Computed values

Compound  Symmetry  Theory  Remark  ΔEf [eV atom⁻¹]  expt.
orthorhombic LaScO3  Pnma  r²SCAN  doubtful: it includes the strain energy of another functional's geometry  -3.88  -
Nb2ZrHfO8  C222  SevenNet-l3i5 (machine-learned potential)  -  -2.88  -
Ti2Sn2SSe7  P3m1  PET-OMat-S (machine-learned potential)  doubtful: it includes the strain energy of another functional's geometry  -0.69  -
GaInBAs3  P3m1  GGA-PBE  -  0.07  -
Sn2Fe3Mn3  P-6m2  GGA-PBEsol  -  0.05  -
InAs  P4/mmm  GGA-PBEsol  -  0.15  InAs (F-43m): formation enthalpy -58.6 kJ/mol, or -0.304 eV/atom (298 K)
SnTi2PbO6  P4mm  WC  -  -2.35  -
RuSi  P-6m2  SevenNet-l3i5 (machine-learned potential)  -  -0.57  RuSi (phase not stated): formation enthalpy -15.9 kcal/mol (298 K)
SnNi3Sm2  P6_3/mmc  GGA-PBE  -  -0.44  -
TaHfO4  P-4m2  GGA-PBE  -  -2.86  -
Zr2SnHfO6Se2  Fmm2  r²SCAN  -  -2.63  -
Ti2ScLuO7  C2/c  r²SCAN  -  -3.61  -
TiBNP  P-6m2  LDA  -  -0.71  -
PbK4CS  R3m  PBE+D3  doubtful: it includes the strain energy of another functional's geometry  -0.07  -
Ge2BiSb3Se8  C222  GGA-PBEsol  -  -0.18  -
GeSi2  P3m1  WC  doubtful: it includes the strain energy of another functional's geometry  0.01  -
MoWN2  P3m1  PET-OMAD-S (machine-learned potential)  -  -0.50  -
OsFeLi4O6  C2  PBE+U  -  -1.98  -
Hf2PbSrO6  P4/mmm  GGA-PBE  doubtful: it includes the strain energy of another functional's geometry  -3.00  -
TiVRe  Imma  r²SCAN  doubtful: it includes the strain energy of another functional's geometry  -0.35  -
PbLi4Se2I2  P4/mmm  PET-MAD-S 1.6 (machine-learned potential)  -  -1.19  -
MoVTiSi6  P2  PET-MAD-S 1.6 (machine-learned potential)  -  -0.47  -
CuAu-ordered GaAlN2  P-4m2  r²SCAN  -  -1.10  -
alpha-Ga2O3  R-3c  GGA-PBE  -  -1.79  Ga2O3 (β, C2/m): formation enthalpy -260.3 kcal/mol (298 K)